We ran a collision-limit estimate on r2SCAN-D4//PBE0-D3(BJ) on the gas-phase reaction Zn(dmap)2 → Zn(dmap) + dmap (dmap: 1-dimethylamino-2-propoxo) (remark: not checked against measurements) and found that its upper-limit estimate of log10(k∞ / s⁻¹) at T = 200 °C is -19.7, its upper-limit estimate of log10(k∞ / s⁻¹) at T = 300 °C is -12.5 and its upper-limit estimate of log10(k∞ / s⁻¹) at T = 400 °C is -7.4. When the gas-phase reaction AlMe2Cl → AlMe2 + Cl is calculated with a collision-limit estimate on r2SCAN-D4//PBE0-D3(BJ) (remark: not checked against measurements), the upper-limit estimate of log10(k∞ / s⁻¹) at T = 200 °C is -39.2, the upper-limit estimate of log10(k∞ / s⁻¹) at T = 300 °C is -29.5 and the upper-limit estimate of log10(k∞ / s⁻¹) at T = 400 °C is -22.7.